Simulation summary

When molybdenum thermal ALD on the Mo(110) surface by alternating MoI4 and B2H6 pulses (doses: 10 Pa for 2 s then 100 Pa for 10 s, with 5 s purges) is calculated with a mean-field microkinetic model on r²SCAN+rVV10//rev-vdW-DF2 (worse than guessing on published processes) (remark: this model missed its lab check; no growth of Mo, with solid MoB2 favoured; that may be false, as this functional puts deposition too far uphill), the net number of Mo atoms deposited per unit area per cycle at 200 °C is 0.0060 atoms/nm².